NbTaTi2C4 (R3m) by r2SCAN meta-GGA => density of states within about 0.4 eV of the Fermi level 0.280 states/eV per atom
β-molybdenum monoboride (Cmcm), v_Mo[0] center, 28-site supercell by DFT (PBEsol) => density of states within about 0.4 eV of the Fermi level 0.409 states/eV per atom